Within HSE06+D3(BJ), AgAuS2 (space group C2/m) (-1% uniaxial strain along [100]) is found to have a softest optical mode frequency at q = 0 (negative if unstable) of 37.10 cm⁻¹.
KAlTe2 (space group C2/c) was studied in DFT (LDA) (remark: doubtful: it relaxed to a cell whose proportions differ from the given one's by over 8%), where its volume equals 33.4 Å3/atom.
Within HISS, KGaPo2 (space group I4/mcm, No. 140) is found to have a CBM effective mass of 0.25 mₑ.
Na2SiTeO6 (space group R3, No. 146) was studied in DFT-HSE06, where its theoretical lowest direct band-gap energy E_dir equals 5.402 eV.
Within DFT-PBEsol, TiMo2AlN4 (space group P3m1, No. 156) is found to have a volume of 11.5 Å3/atom.
Within DD-r2SCANH, In2GaN3 (space group P-3m1, No. 164) (at 15 GPa) is found to have a theoretical lowest direct band-gap energy E_dir of 2.410 eV.
Within DFT-PBEsol, Ca2SnO4 (space group Pbam, No. 55) (+3% biaxial strain in the (001) plane) is found to have a strain energy of 17.68 meV/atom and a mean in-plane stress σ∥ (positive = tensile) of 7.018 GPa.
Within DFT-HSE06, Na2InSbIBr5 (space group P1, No. 1) is found to have a theoretical lowest direct band-gap energy E_dir of 2.367 eV.
Within DFT-PBEsol, CaPdCuGa (space group R3m, No. 160) is found to have a Debye temperature from elastic wave velocities of 269.4 K.
Sr2AuP (space group R3m, No. 160) was studied in DFT-r2SCAN, where its CBM effective mass equals 0.40 mₑ.
Within DFT-PBEsol, Na2CdHfSe2Te2 (space group Fmm2, No. 42) (remark: doubtful) is found to have an average high-frequency dielectric constant of 5.283 and a polarization-averaged long-wavelength refractive index of 2.298.
Within DFT-PBEsol, Ta2ZrSi2C5 (space group P3m1) is found to have a softest optical mode frequency at q = 0 (negative if unstable) of 33.44 cm⁻¹.